PBEsol predicts that La₂AlNiO₆ [P4/mmm] (+1% biaxial strain in the (001) plane) has a cell length a of 3.834 angstrom, a unit cell dimension c of 7.471 angstrom, a ρ of 6.947 g cm⁻³, an average nearest-neighbor distance ⟨d_NN⟩ of 2.043 angstrom, a smallest first-neighbour distance of oxygen of 1.859 angstrom and a maximum distance from O to its first-shell neighbors of 1.917 angstrom.
PW91 predicts that Sr2ZrHfO6 [I4/m] has an effective mass of electrons of 0.65 m0.
vdW-DF-cx predicts that NbMnPb [P6̄2m] has a near-Fermi-level density of states (DOS, window half-width ≈ 0.2 eV) of 0.824 states/eV per atom, a spin polarization P close to the Fermi level of -17.16 % and a largest atomic spin magnetic moment of 3.082 μ_B.
SevenNet-0 (machine-learned potential) gives Zn₂GaAl₃O₈ [R3̄m] (remark: without LO-TO splitting) a highest phonon wavenumber at q = 0 (without LO–TO splitting) of 710 1/cm.
PBEsol gives AuAlTe2 [P3m1] a ρ of 6.583 g cm⁻³, an average nearest-neighbor distance ⟨d_NN⟩ of 2.645 angstrom, a cell length a of 4.426 angstrom, a unit cell dimension c of 7.125 angstrom and an average distance from the Au site to its 4 nearest neighbors of 2.683 angstrom.
AM05 gives SnSF₂ [P4/mmm] an elastic stiffness c13 of -3.11 GPa, an elastic stiffness c33 of 140.3 GPa, an elastic stiffness c44 of 14.26 GPa, a Poisson's ratio ν_H in the Hill approximation of 0.267, a longitudinal wave speed c_L in a polycrystal of 4.979 km/s and a v_t (polycrystal) of 2.807 km/s.
HSE06@PBE predicts that CdSnO₂ [P4/nmm] has a calculated band gap of 1.4 eV.
Stillinger-Weber (force field) gives Zn2HgS2Te [P3m1] (remark: without LO-TO splitting) a highest phonon wavenumber at q = 0 (without LO–TO splitting) of 446 1/cm.